crystal & symmetry & system & functional & result \\
\hline
NdFe12B6 & R-3m & - & r²SCAN & E$_f$ -0.17 eV atom⁻¹ \\
trigonal NdOsI & P$\bar{3}$m1 & - & optB88-vdW & mass per unit volume 8.23 g cm⁻³; energy relative to the most stable decomposition products -19 meV/atom; D(E$_F$) 0.47 per eV per atom \\
Hf4GaN2 & P63/mmc & (10-11) surface & r²SCAN & workfunction 3.81 eV \\
cubic Mn$_{17}$Fe$_{12}$ & I$\bar{4}$3m & (100) surface & r²SCAN & surface formation energy 1.98 J/m² \\